Relaxed structures from a DFT study of the aqueous cleavage of the Si-O bond of Si(OSiH3)(OH)2-OSiH3 (a cluster model of SiO2) by OH⁻; 1 further explicit water

They can include metastable forms and fragments. Learned potentials proposed many of the starting structures.

The reactants' complex (11 H, 6 O and 3 Si atoms, charge -1, singlet), relaxed in B3LYP-D4 in a continuum of water:
20
pbc="F F F"
O 0.808 1.519 -0.722
Si -0.403 0.546 -0.163
O -0.945 -0.523 -1.188
O 0.167 -0.158 1.239
Si 0.144 -1.647 1.929
O -1.553 1.616 0.363
Si -2.146 2.172 1.79
O 0.702 -1.706 -2.786
O 2.623 0.133 -2.254
H 0.347 -1.616 -3.683
H 0.021 -1.25 -2.175
H -1.249 -2.123 2.127
H 0.869 -2.635 1.09
H 0.813 -1.549 3.249
H -2.683 1.057 2.611
H -1.09 2.869 2.568
H -3.24 3.126 1.489
H 1.998 -0.598 -2.509
H 1.507 1.064 -1.253
H 3.31 -0.297 -1.722

The products' complex (11 H, 6 O and 3 Si atoms, charge -1, singlet), relaxed in B3LYP-D4 in a continuum of water:
20
pbc="F F F"
O 2.119 1.833 2.124
Si 1.198 0.792 1.253
O -0.185 0.471 2.035
O 0.899 1.586 -0.147
Si 0.855 1.413 -1.783
O -1.655 -1.105 0.697
Si -2.601 -0.506 -0.461
O 2.066 -0.561 0.947
O 0.445 -2.542 0.137
H 2.369 1.578 3.024
H -0.832 -0.161 1.529
H 0.345 0.07 -2.149
H 2.218 1.585 -2.344
H -0.04 2.456 -2.334
H -2.299 0.927 -0.772
H -2.465 -1.247 -1.755
H -4.057 -0.552 -0.111
H 1.542 -1.352 0.634
H -0.417 -2.033 0.302
H 0.496 -2.652 -0.825

An intermediate (11 H, 6 O and 3 Si atoms, charge -1, singlet), relaxed in B3LYP-D4 in a continuum of water:
20
pbc="F F F"
O 0.852 0.533 1.662
Si -0.156 0.151 0.359
O -0.314 -1.445 -0.176
O -1.529 -0.084 1.455
Si -2.566 -1.301 1.74
O 1.226 0.399 -0.741
Si 2.758 0.897 -0.49
O -0.975 1.384 -0.459
O 0.479 0.194 -3.357
H 0.384 0.478 2.507
H 0.352 -1.678 -0.837
H -3.547 -0.85 2.766
H -1.9 -2.522 2.274
H -3.341 -1.701 0.532
H 3.541 -0.038 0.362
H 3.431 0.961 -1.816
H 2.838 2.252 0.118
H -1.862 1.508 -0.094
H -0.408 0.579 -3.401
H 0.736 0.282 -2.405
